SCAN predicts that BaTaNO$_{2}$ (space group P4mm, no. 99) has a formation energy from the elements of -2.64 eV per atom.

TPSS predicts that ordered Ca$_{0.8}$Sr$_{0.2}$O (space group I4/m, no. 87) (remark: doubtful) has an electron band mass of 0.55 m0.

r²SCAN gives CaRhF$_{6}$ (space group R-3, no. 148) (remark: without LO-TO splitting) an ω$_{max}$(Γ) of 612 1/cm.

LDA predicts that Ga$_{3}$BP$_{4}$ (space group Cm, no. 8) has a bulk modulus B$_{0}$ of 103 GPa.

PBEsol gives L21 MnCo$_{2}$Al (+1.6% biaxial strain in the (001) plane) (remark: without LO-TO splitting) an ω$_{max}$(Γ) of 357 1/cm.

r²SCAN gives Ti$_{3}$Cu$_{2}$ (space group I4/mmm, no. 139) (at 8 GPa) a density of states N(E) averaged over approximately E$_{F}$ ± 0.2 eV of 0.965 states/eV per atom.

PBEsol+D3(BJ) gives Na3AsS4 (space group I-43m) a volume per atom of 19.9 Å³ per atom.

HISS gives FeIr$_{7}$ (space group Fm-3m, no. 225) (at 5 GPa) (remark: not the ground state) a lowest optical-branch frequency at the BZ center (negative for an imaginary mode) of 108.6 1/cm.

r²SCAN gives BaCaSn (space group P4/nmm, no. 129) a formation energy from the elements of -0.81 eV per atom.

AM05+U predicts that CdZn3S2Se2 (space group R3m) has a calculated smallest direct gap of 0.932 eV.

PBEsol predicts that SrAl2Te4 (space group I422) (-0.75% biaxial strain in the (001) plane) has a calculated smallest direct gap of 1.496 eV.

MS0 gives TiPdAu (space group I4mm, no. 107) a calculated energy gap of 0.00 eV.

r²SCAN gives Al5Si (space group Cmmm) a density of states N(E) averaged over approximately E$_{F}$ ± 0.2 eV of 0.384 states/eV per atom, an unscreened plasma energy averaged over polarisation directions of 11.22 eV and a product of resistivity and electron mean free path, averaged over directions of 5.789 10⁻¹⁶ Ω m².

PBEsol predicts that Lu$_{2}$NBi (space group P4/nmm, no. 129) (on the lattice of La2NBi) has a calculated energy gap of 0.00 eV.

PET-OMat-S (machine-learned potential) gives Mg5SSe4 (space group R3m) a bulk modulus B$_{0}$ of 46 GPa.

PBEsol gives TiW$_{6}$Ga (space group Amm2, no. 38) a volume per atom of 15.5 Å³ per atom.

PBEsol gives AgAuCdGeTe4 (space group I-4, No. 82) a formation energy from the elements of -0.09 eV per atom.

HSE06 gives VRu$_{2}$Zn (space group Fm-3m, no. 225) (at 10 GPa) (remark: without LO-TO splitting) an ω$_{max}$(Γ) of 259 1/cm.

PBEsol gives Pd$_{5}$PtAg$_{2}$ (space group P2/m, no. 10) a volume per atom of 15.0 Å³ per atom.

PET-MAD-S 1.6 (machine-learned potential) predicts that TlPS$_{2}$Se$_{2}$ (space group P1, no. 1) has a lowest optical-branch frequency at the BZ center (negative for an imaginary mode) of 55.21 1/cm.

PBEsol predicts that SrPbCdO$_{2}$ICl (space group Cm, no. 8) has a transverse sound velocity v$_{t}$ of the polycrystalline aggregate of 1.527 km/s and an elastic-constant Debye temperature T$_{D}$ of 176.8 K.

MACE-MPA-0 (machine-learned potential) gives Ca$_{6}$InGaO$_{2}$ (space group Fm-3m, no. 225) (at 1 GPa) a lowest optical-branch frequency at the BZ center (negative for an imaginary mode) of 20.58 1/cm.

PBEsol gives Cu$_{2}$ZnSnS$_{3}$Se (space group P1, no. 1) (+2% uniaxial strain along [010]) (remark: without LO-TO splitting) an ω$_{max}$(Γ) of 325 1/cm.

PBEsol predicts that Sc3Zn (space group I4/mmm) has a volume per atom of 20.4 Å³ per atom.